DFT results

Within DFT-r2SCAN, Ru in an interstitial position (Ru(i)) in anatase titanium(IV) oxide (in the lowest form on its migration path) (remark: not checked against measurements) is found to have a relaxation volume (charge state +2, electron reservoir at the VBM) of 12.4 Å^3 and a relaxation volume ΔV_rel of the +2 charge state, Fermi energy at the conduction band edge of 11.3 Å^3. The Si-La pair (Si(Zr)–La(Zr)) in baddeleyite (zirconium(IV) oxide) (in its lowest form at each charge) was studied in DFT-r2SCAN (remark: not checked against measurements), where its relaxation volume (charge state -1, electron reservoir at the VBM) equals 14.5 Å^3, its relaxation volume ΔV_rel of the -1 charge state, Fermi energy at the conduction band edge equals 14.4 Å^3, its sensitivity of the defect formation energy to biaxial tensile strain in the (001) plane, charge state -1, electron chemical potential at the VBM equals -144 meV/% and its rate of change of formation energy with axial tensile strain, stress applied along [100] only, charge -1, electron chemical potential at the valence band maximum equals -166 meV/%. Within DFT-r2SCAN, the S-As pair (S(Ge)–As(Ge)) in alpha-germanium (in its lowest form at each charge) is found to have a relaxation volume (charge state +1, electron reservoir at the VBM) of 5.2 Å^3, a relaxation volume ΔV_rel of the +1 charge state, Fermi energy at the conduction band edge of 12.7 Å^3, a sensitivity of the defect formation energy to biaxial tensile strain in the (001) plane, charge state +1, electron chemical potential at the VBM of -31 meV/%, a strain derivative of the defect formation energy for uniaxial stress along [110] (tensile strain positive), charge state +1, E_F at the VBM, minimum over defect orientations of -63 meV/% and a maximum strain derivative of the defect formation energy over orientations, uniaxial tension along [110], charge state +1, Fermi level at the VBM of 33 meV/%. N(i) diffusion in titanium diboride (P6/mmm) (at the highest saddle for diffusion in three dimensions, N next to 2 B) was studied in DFT-r2SCAN (remark: rough, from a coarse k-mesh), where its Ω_rel equals 12.2 Å^3. Sc on Mg's site next to interstitial H in MgO (Fm-3m) (in its lowest form at each charge) was studied in DFT-r2SCAN (remark: the pair may not be bound; not checked against measurements), where its relaxation volume (charge state +2, electron reservoir at the VBM) equals 11.2 Å^3, its relaxation volume ΔV_rel of the +2 charge state, Fermi energy at the conduction band edge equals 30.8 Å^3, its sensitivity of the defect formation energy to biaxial tensile strain in the (001) plane, charge state +2, electron chemical potential at the VBM equals -162 meV/%, its strain derivative of the defect formation energy for uniaxial stress along [110] (tensile strain positive), charge state +2, E_F at the VBM, minimum over defect orientations equals -96 meV/% and its maximum strain derivative of the defect formation energy over orientations, uniaxial tension along [110], charge state +2, Fermi level at the VBM equals -58 meV/%. Within DFT-r2SCAN, the W-Sr pair (W(Hf)–Sr(Hf)) in ordered Hf0.5Zr0.5O2 (Pc) (an ordered alloy, in its lowest form at each charge) (remark: not checked against measurements) is found to have a relaxation volume (charge state -1, electron reservoir at the VBM) of 10.6 Å^3 and a relaxation volume ΔV_rel of the -1 charge state, Fermi energy at the conduction band edge of 8.5 Å^3. Within DFT-r2SCAN, Mn on Ti's site next to a vacancy of Ti in alpha-Ti (P63/mmc) (in the lowest form on its migration path) (remark: a rival form or path lies close; the same calculation in PBEsol missed its lab check) is found to have an Ω_rel of -7.7 Å^3. Mg on C's site next to interstitial C in C (Fd-3m) (in its lowest form at each charge) was studied in DD-r²SCAN, where its relaxation volume (charge state -2, electron reservoir at the VBM) equals 19.7 Å^3, its relaxation volume ΔV_rel of the -2 charge state, Fermi energy at the conduction band edge equals 17.9 Å^3, its (dE_f/dε_∥)_min over orientations, (001) biaxial strain, tension positive, q = -2, E_F = E_VBM equals -1267 meV/%, its (dE_f/dε_∥)_max over orientations, (001) biaxial strain, tension positive, q = -2, E_F = E_VBM equals -549 meV/%, its strain derivative of the defect formation energy for uniaxial stress along [110] (tensile strain positive), charge state -2, E_F at the VBM, minimum over defect orientations equals -684 meV/% and its maximum strain derivative of the defect formation energy over orientations, uniaxial tension along [110], charge state -2, Fermi level at the VBM equals -218 meV/%. Within DFT-r2SCAN, La on Hf's site next to Ta on Hf's site in HfO2 (Pca21) (in its lowest form at each charge) (remark: not checked against measurements) is found to have a defect relaxation volume for q = 0 of 11.3 Å^3, a strain derivative of the formation energy in charge state 0 under tensile biaxial strain in the (001) plane of -214 meV/% and a strain derivative of the defect formation energy under uniaxial tension along [100], charge state 0 of -67 meV/%. Within DFT-HSE06, the vacancy-As pair (V(B)–As(B)) in cubic boron monoarsenide (F-43m) (in its lowest form at each charge) (remark: the spin is unsure; not checked against measurements) is found to have a relaxation volume (charge state +1, electron reservoir at the VBM) of 14.2 Å^3, a relaxation volume ΔV_rel of the +1 charge state, Fermi energy at the conduction band edge of 13.1 Å^3, a (dE_f/dε_∥)_min over orientations, (001) biaxial strain, tension positive, q = +1, E_F = E_VBM of -234 meV/%, a (dE_f/dε_∥)_max over orientations, (001) biaxial strain, tension positive, q = +1, E_F = E_VBM of -120 meV/%, a strain derivative of the defect formation energy for uniaxial stress along [110] (tensile strain positive), charge state +1, E_F at the VBM, minimum over defect orientations of -127 meV/% and a maximum strain derivative of the defect formation energy over orientations, uniaxial tension along [110], charge state +1, Fermi level at the VBM of -55 meV/%. Os substituting for Al (Os(Al)) in alpha-aluminum(III) oxide (R-3c) (in its lowest form at each charge) was studied in DD-r²SCAN (remark: not checked against measurements), where its relaxation volume (charge state -1, electron reservoir at the VBM) equals 9.1 Å^3, its relaxation volume ΔV_rel of the -1 charge state, Fermi energy at the conduction band edge equals 1.0 Å^3, its sensitivity of the defect formation energy to biaxial tensile strain in the (001) plane, charge state -1, electron chemical potential at the VBM equals -330 meV/% and its rate of change of formation energy with axial tensile strain, stress applied along [100] only, charge -1, electron chemical potential at the valence band maximum equals -116 meV/%. Within DFT-r2SCAN, S(i) diffusion in dititanium nitride (P42/mnm) (at rest S takes a site of N and pushes that atom out, at the highest saddle for diffusion in three dimensions, S next to 6 Ti and 1 N, host N displaced off the lattice sites) (remark: rough, from a coarse k-mesh) is found to have an Ω_rel of 16.6 Å^3. The vacancy-N pair (V(Ti)–N(i)) in titanium monosilicide (Pnma) was studied in DFT-r2SCAN, where its defect relaxation volume (192-site supercell) equals -1.6 Å^3, its nearest defect atom–Si distance equals 1.90 Å, its distance from the N defect atom to the center of the vacant site equals 1.62 Å and its net atomic charge of the N defect atom from Bader analysis equals -2.00 e. The Zn-Cd pair (Zn(Ga)–Cd(Ga)) in wurtzite gallium mononitride (P63mc) (in its lowest form at each charge) was studied in DD-r²SCAN (remark: not checked against measurements), where its defect relaxation volume for q = 0 equals 10.1 Å^3, its strain derivative of the formation energy in charge state 0 under tensile biaxial strain in the (001) plane equals -132 meV/%, its strain sensitivity of the defect formation energy under [100] uniaxial tensile stress, signed minimum over orientations (q = 0) equals -61 meV/% and its maximum ∂E_form/∂ε over orientations, uniaxial tension along [100] with lateral relaxation, charge state 0 equals -27 meV/%. Ag on Ga's site in zinc-blende GaAs (F-43m) (in its lowest form at each charge) was studied in DD-r²SCAN, where its defect relaxation volume for q = 0 equals 5.4 Å^3, its strain derivative of the formation energy in charge state 0 under tensile biaxial strain in the (001) plane equals -29 meV/%, its strain sensitivity of the defect formation energy under [110] uniaxial tensile stress, signed minimum over orientations (q = 0) equals -26 meV/% and its maximum ∂E_form/∂ε over orientations, uniaxial tension along [110] with lateral relaxation, charge state 0 equals -2 meV/%. The Ni-Ga pair (Ni(i)–Ga(Si)) in c-elemental silicon (in its lowest form at each charge) was studied in DD-r²SCAN, where its defect relaxation volume for q = 0 equals 9.1 Å^3, its lowest (most negative or least positive) strain derivative of the formation energy among defect orientations, (001) biaxial tension, q = 0 equals -85 meV/%, its max. slope of formation energy vs. (001) biaxial tensile strain across orientational variants of the defect, charge 0 equals -44 meV/%, its strain sensitivity of the defect formation energy under [110] uniaxial tensile stress, signed minimum over orientations (q = 0) equals -53 meV/% and its maximum ∂E_form/∂ε over orientations, uniaxial tension along [110] with lateral relaxation, charge state 0 equals 12 meV/%. Within DFT-r2SCAN, H(i) diffusion in tungsten silicide (I4/mmm) (at the highest saddle for diffusion in three dimensions, H next to 2 Si) (remark: rough, from a coarse k-mesh) is found to have an Ω_rel of 3.8 Å^3. Within DFT-HSE06, the C-C pair (C(As)–C(As)) in CuAu-I ordered In0.5Ga0.5As (P-4m2) (an ordered alloy, in its lowest form at each charge) (remark: not checked against measurements) is found to have a relaxation volume (charge state +2, electron reservoir at the VBM) of -5.1 Å^3, a relaxation volume ΔV_rel of the +2 charge state, Fermi energy at the conduction band edge of 28.2 Å^3, a sensitivity of the defect formation energy to biaxial tensile strain in the (001) plane, charge state +2, electron chemical potential at the VBM of -51 meV/%, a strain coefficient of the formation energy (tension positive) for uniaxial loading along [100] of the tetragonal cell with free lateral relaxation, most negative or least positive over orientations, charge +2, Fermi level at E_V of -49 meV/% and a max ∂E_form/∂ε for uniaxial stress along tetragonal [100], tension positive, maximum taken over orientations, charge state q = +2, ε_F = VBM of 0 meV/%. Within DFT-r2SCAN, the H-Y pair (H(i)–Y(Hf)) in hafnon (hafnium(IV) silicate) (in its lowest form at each charge) (remark: the pair may not be bound; not checked against measurements) is found to have a relaxation volume (charge state -2, electron reservoir at the VBM) of 12.3 Å^3, a relaxation volume ΔV_rel of the -2 charge state, Fermi energy at the conduction band edge of 4.4 Å^3, a sensitivity of the defect formation energy to biaxial tensile strain in the (001) plane, charge state -2, electron chemical potential at the VBM of -167 meV/%, a strain derivative of the defect formation energy for uniaxial stress along [100] (tensile strain positive), charge state -2, E_F at the VBM, minimum over defect orientations of -107 meV/% and a maximum strain derivative of the defect formation energy over orientations, uniaxial tension along [100], charge state -2, Fermi level at the VBM of -52 meV/%. Within DFT-HSE06, the H-vacancy pair (H(i)–V(Se)) in zinc-blende ZnSe (F-43m) (in its lowest form at each charge) (remark: not checked against measurements) is found to have a relaxation volume (charge state +1, electron reservoir at the VBM) of 1.8 Å^3, a relaxation volume ΔV_rel of the +1 charge state, Fermi energy at the conduction band edge of 13.4 Å^3, a (dE_f/dε_∥)_min over orientations, (001) biaxial strain, tension positive, q = +1, E_F = E_VBM of -27 meV/%, a (dE_f/dε_∥)_max over orientations, (001) biaxial strain, tension positive, q = +1, E_F = E_VBM of 36 meV/%, a strain derivative of the defect formation energy for uniaxial stress along [110] (tensile strain positive), charge state +1, E_F at the VBM, minimum over defect orientations of -19 meV/% and a maximum strain derivative of the defect formation energy over orientations, uniaxial tension along [110], charge state +1, Fermi level at the VBM of 55 meV/%. Within DFT-r2SCAN, the V_Si–P complex in trimolybdenum silicide (Pm-3n) (P next to 12 Mo) (remark: rough, from a coarse k-mesh) is found to have an Ω_rel of -1.3 Å^3. Within DFT-HSE06, the Se-Be pair (Se(P)–Be(In)) in zinc-blende indium monophosphide (in its lowest form at each charge) is found to have a defect relaxation volume for q = 0 of -17.6 Å^3, a strain derivative of the formation energy in charge state 0 under tensile biaxial strain in the (001) plane of 71 meV/%, a strain sensitivity of the defect formation energy under [110] uniaxial tensile stress, signed minimum over orientations (q = 0) of 30 meV/% and a maximum ∂E_form/∂ε over orientations, uniaxial tension along [110] with lateral relaxation, charge state 0 of 40 meV/%. Within DFT-HSE06, Cr on Sn's site in rutile SnO2 (P42/mnm) (in its lowest form at each charge) (remark: not checked against measurements) is found to have a relaxation volume (charge state -1, electron reservoir at the VBM) of -3.9 Å^3 and a relaxation volume ΔV_rel of the -1 charge state, Fermi energy at the conduction band edge of -12.7 Å^3. Within DD-r²SCAN, the Ge-C pair (Ge(Si)–C(Si)) in beta-trisilicon tetranitride (P63/m) (in its lowest form at each charge) (remark: not checked against measurements) is found to have a relaxation volume (charge state -1, electron reservoir at the VBM) of 0.0 Å^3 and a relaxation volume ΔV_rel of the -1 charge state, Fermi energy at the conduction band edge of -2.2 Å^3.